Simulation summary

Crystal; Method; Strain energy of magnet and cap [J/m²]
Rh/Co3/Rh1/Ag1 at −0.5% strain; DFT-PBEsol; 1.77
strained Rh/Co1/Ni2/Re1/Ag2 stack (ε = +1.5%); DFT-PBEsol; 2.25
Pt/Co2/Pd1 at −2.5% strain; DFT-PBEsol; 1.20
strained Ir/Ni1/Co2/Cu1/Au1 stack (ε = −1%); DFT-PBEsol; 2.13
+2%-strained Rh/Co3/Rh1/Zn1 multilayer; DFT-PBEsol; 2.12
Ru/Co3/Cu1 (ε = +0.5%); DFT-PBEsol; 2.03
Pd/Co3/Re2 (ε = −1.5%); DFT-PBEsol; 1.90
−0.5%-strained Pt/Co3/Pd1/Ag2 multilayer; DFT-PBEsol; 2.48
−2%-strained Pt/Co3/Pt1/Cu2 multilayer; DFT-PBEsol; 2.39
Pt/Co3/Ag1 at −2.5% strain; DFT-PBEsol; 2.00
Ir/Co3/Ru2 (ε = −1%); DFT-PBEsol; 1.61